Computed values

Within r2SCAN+rVV10, SnC5ONH4SCl (space group P-1, triclinic) is found to have an electron density-of-states effective mass of 6.7 m_e, an effective density of states at the conduction band edge at room temperature of 4.4e+20 cm⁻³, an energy distance from the lowest conduction band to the next of 0.10 eV, a mh* of 2.0 m_e, a hole DOS effective mass of 3.1 m_e and a Nv at room temperature of 1.4e+20 cm⁻³.
NaTl2CrF6 (space group Fm-3m, cubic) was studied in r2SCAN+U, where its electron density-of-states effective mass equals 1.1 m_e, its effective density of states at the conduction band edge at room temperature equals 2.7e+19 cm⁻³, its E(next same-spin CB) − E(lowest CB) equals 0.58 eV, its energy offset to the CBM of the other spin channel equals 0.47 eV, its mh* equals 5.1 m_e and its hole DOS effective mass equals 6.5 m_e.
YCuS2 (space group Pnma, orthorhombic) was studied in r2SCAN meta-GGA, where its electron density-of-states effective mass equals 2.7 m_e, its effective density of states at the conduction band edge at room temperature equals 1.1e+20 cm⁻³, its energy distance from the lowest conduction band to the next equals 0.00 eV, its mh* equals 1.4 m_e, its hole DOS effective mass equals 1.3 m_e and its Nv at room temperature equals 3.7e+19 cm⁻³.
ErWO4Br (space group P-1, triclinic) was studied in r2SCAN meta-GGA, where its electron density-of-states effective mass equals 1.7 m_e, its effective density of states at the conduction band edge at room temperature equals 5.4e+19 cm⁻³, its energy distance from the lowest conduction band to the next equals 0.15 eV, its mh* equals 1.2 m_e, its hole DOS effective mass equals 5.8 m_e and its Nv at room temperature equals 3.5e+20 cm⁻³.
Within r2SCAN+rVV10, Na2Bi2PaSe6 (space group C2/m, monoclinic) is found to have an electron density-of-states effective mass of 2.1 m_e, an effective density of states at the conduction band edge at room temperature of 7.5e+19 cm⁻³, an E(next same-spin CB) − E(lowest CB) of 0.18 eV, an energy offset to the CBM of the other spin channel of 0.02 eV, a hole DOS effective mass of 21 m_e and a Nv at room temperature of 2.4e+21 cm⁻³.
BiPoCl (space group P3m1, trigonal) was studied in r2SCAN+rVV10, where its electron density-of-states effective mass equals 0.15 m_e, its effective density of states at the conduction band edge at room temperature equals 1.5e+18 cm⁻³, its energy distance from the lowest conduction band to the next equals 1.17 eV, its mh* equals 0.61 m_e, its hole DOS effective mass equals 0.83 m_e and its Nv at room temperature equals 1.9e+19 cm⁻³.
K3V2MoO8 (space group P-3m1, trigonal) was studied in r2SCAN+U, where its electron density-of-states effective mass equals 5.5 m_e, its effective density of states at the conduction band edge at room temperature equals 3.2e+20 cm⁻³, its E(next same-spin CB) − E(lowest CB) equals 0.07 eV, its mh* equals 2.6 m_e, its hole DOS effective mass equals 7.6 m_e and its Nv at room temperature equals 5.3e+20 cm⁻³.
K3H2I (space group P-3m1) was studied in r2SCAN+rVV10, where its electron density-of-states effective mass equals 1.3 m_e, its effective density of states at the conduction band edge at room temperature equals 3.6e+19 cm⁻³, its energy distance from the lowest conduction band to the next equals 1.11 eV, its mh* equals 4.0 m_e, its hole DOS effective mass equals 8.4 m_e and its Nv at room temperature equals 6.1e+20 cm⁻³.
Rb2AgBiF6 (space group P2_1/c, monoclinic) was studied in r2SCAN meta-GGA, where its electron density-of-states effective mass equals 1.5 m_e, its effective density of states at the conduction band edge at room temperature equals 4.7e+19 cm⁻³, its energy distance from the lowest conduction band to the next equals 0.00 eV, its mh* equals 1.2 m_e, its hole DOS effective mass equals 1.6 m_e and its Nv at room temperature equals 5.3e+19 cm⁻³.
Bi2Ti4O11 (space group C2/m) was studied in r2SCAN meta-GGA, where its electron density-of-states effective mass equals 2.1 m_e, its effective density of states at the conduction band edge at room temperature equals 7.9e+19 cm⁻³, its energy distance from the lowest conduction band to the next equals 0.33 eV, its mh* equals 1.9 m_e, its hole DOS effective mass equals 4.6 m_e and its Nv at room temperature equals 2.5e+20 cm⁻³.
Within r2SCAN+rVV10, Cs5AgBi2 (space group R-3m) is found to have an electron density-of-states effective mass of 0.19 m_e, an effective density of states at the conduction band edge at room temperature of 2.1e+18 cm⁻³, an energy distance from the lowest conduction band to the next of 0.78 eV, a mh* of 0.99 m_e, a hole DOS effective mass of 2.0 m_e and a Nv at room temperature of 7.4e+19 cm⁻³.
Within r2SCAN+rVV10, C22H24Cd2N10O12S2 (space group P-1, triclinic) is found to have an electron density-of-states effective mass of 18 m_e, an effective density of states at the conduction band edge at room temperature of 1.9e+21 cm⁻³, an energy distance from the lowest conduction band to the next of 0.36 eV, a mh* of 39 m_e, a hole DOS effective mass of 13 m_e and a Nv at room temperature of 1.2e+21 cm⁻³.
InNb(PO4)2 (space group C2/m, monoclinic) was studied in r2SCAN meta-GGA, where its electron density-of-states effective mass equals 2.3 m_e, its effective density of states at the conduction band edge at room temperature equals 8.7e+19 cm⁻³, its energy distance from the lowest conduction band to the next equals 0.13 eV, its mh* equals 4.7 m_e, its hole DOS effective mass equals 7.8 m_e and its Nv at room temperature equals 5.5e+20 cm⁻³.
Within r2SCAN+rVV10, RaBrF (space group P4/nmm, tetragonal) is found to have an electron density-of-states effective mass of 0.60 m_e, an effective density of states at the conduction band edge at room temperature of 1.2e+19 cm⁻³, an energy distance from the lowest conduction band to the next of 0.02 eV, a mh* of 3.0 m_e, a hole DOS effective mass of 6.1 m_e and a Nv at room temperature of 3.8e+20 cm⁻³.
CuIrTaO6 (space group P42nm) was studied in r2SCAN meta-GGA, where its electron density-of-states effective mass equals 2.2 m_e, its effective density of states at the conduction band edge at room temperature equals 8.1e+19 cm⁻³, its E(next same-spin CB) − E(lowest CB) equals 0.05 eV, its mh* equals 4.5 m_e, its hole DOS effective mass equals 7.4 m_e and its Nv at room temperature equals 5e+20 cm⁻³.
Within r2SCAN+rVV10, K3ErBi2Te6 (space group C2/m, monoclinic) is found to have an electron density-of-states effective mass of 0.86 m_e, an effective density of states at the conduction band edge at room temperature of 2e+19 cm⁻³, an energy distance from the lowest conduction band to the next of 0.39 eV, a mh* of 0.93 m_e, a hole DOS effective mass of 5.4 m_e and a Nv at room temperature of 3.1e+20 cm⁻³.